When a Zn atom (bonded to 4 O; 3.33 Å from the defect) at an O vacancy with one H 3.7 Å away (charge +1; as H on metal; the missing O was bonded to 3 In and 2 Zn; the metals nearest to the vacant site are Zn at 2.2 Å, In at 2.2 Å, In at 2.3 Å, In at 2.5 Å and Zn at 2.5 Å) in non-crystalline In–Ga–Zn oxide with [In]:[Ga]:[Zn] = 2:1:3 is calculated with LAK on r2SCAN geometries (remark: such values missed their lab check; a learned potential made the glass), the C_Q (e²qQ/h) of ⁶⁷Zn is 16.7 MHz. We ran r2SCAN meta-GGA on a Zn atom (with a share of the trapped electrons; neighbours O at 1.94, 1.99 and 2.01 Å; nearest metal In at 2.61 Å; 2.53 Å from the defect) at an O vacancy holding one H (charge -1; as H on metal; the missing O was bonded to 1 Ga and 2 Zn; nearest metals Ga at 1.8 Å, Zn at 1.9 Å, Zn at 2.5 Å, Ga at 2.9 Å and Zn at 3.4 Å) in non-crystalline In–Ga–Zn oxide with [In]:[Ga]:[Zn] = 1:3:6 (remark: such values missed their lab check; a learned potential made the glass; it may ionize in a larger cell; metals trap two of the electrons, and in HSE06 such forms are almost never as stable as charge +1) and found that its C_Q (e²qQ/h) of ⁶⁷Zn is -19.1 MHz and its η (EFG) is 0.76.